DFT results

We ran SCAN+rVV10 on GaZn2LiS4 (I-42m, No. 121) (-2.4% equibiaxial strain in (100)) and found that its computed bandgap energy is 3.03 eV. When Cs2TeO2F4 (I4/mmm, No. 139) is calculated with HSE06, the computed bandgap energy is 5.31 eV. We ran HSE06 on Pb4S2SeTe (R3m, No. 160) and found that its computed bandgap energy is 0.92 eV. We ran r2SCAN on Mg3S2Te (P-3m1, No. 164) (-3% strain applied along the [11-20] axis) and found that its computed bandgap energy is 0.34 eV. Experimentally, Ag4Ge (phase not stated) has a band gap of 0 eV (a metal, no gap). When Ag4Ge (P4/nbm) is calculated with HSEsol, the computed bandgap energy is 0.00 eV. When AgPd2Sb (P4/mmm, No. 123) is calculated with optPBE-vdW, the computed bandgap energy is 0.00 eV. When AgPdSb4 (P4/mmm, No. 123) is calculated with LDA, the computed bandgap energy is 0.00 eV. We ran BEEF-vdW on C6Al2Cl10N2S4 (P-1, No. 2) (under 1.5 GPa pressure) and found that its computed bandgap energy is 0.84 eV. We ran HSE06 on RhFeSrAs2 (F222, No. 22) (F222-type ordering) and found that its computed bandgap energy is 0.00 eV. We ran PBEsol on MgB2GeO6 (R-3, No. 148) (under +4.5% shear between [1-100] and [0001]) and found that its computed bandgap energy is 4.43 eV. When TiTa2Si2C5 (P3m1, No. 156) (P3m1 ordering, 30% unlike pairs) is calculated with HSE06, the computed bandgap energy is 0.00 eV. Measurements on unstrained CdSe (wurtzite, P63mc) find a band gap of 1.73 eV (at Γ). We ran HSE06 on wurtzite CdSe (P63mc) (+2.4% uniaxial strain along [1-100], other dimensions held) and found that its computed bandgap energy is 1.45 eV. We ran WC on Ni4Pd3Co (I4/mmm, No. 139) and found that its computed bandgap energy is 0.00 eV. When Cu3TeS3F (R3m, No. 160) is calculated with HSE06, the computed bandgap energy is 1.69 eV. We ran HSE06 on CdAg3KC6N6 (P312, No. 149) (+1.5% equibiaxial strain in (0001)) and found that its computed bandgap energy is 3.57 eV. When MnSnS3 (P2_1/m, No. 11) is calculated with LDA, the computed bandgap energy is 0.00 eV.